DFT-PBEsol run on Zr2GaP (Cmcm) finished: electronic density of states near the Fermi level (within about 0.2 eV) = 0.418 states/eV per atom
DFT-r2SCAN run on BaCuAl2 (R-3m) finished: 300 K lattice-scattering resistivity in the basal plane = 23.52 uOhm cm, phonon-limited resistivity along the c axis at 300 K = 66.37 uOhm cm, electron-phonon interaction constant lambda = 0.669, electronic mean free path at T = 300 K = 6.180 nm